Calculated properties

* cubic Bi₂Si₂O₇ [Fd3̄m, no. 227]: HSE06, of the electrons alone, at long wavelengths birefringence 0.000, refractive index 2.233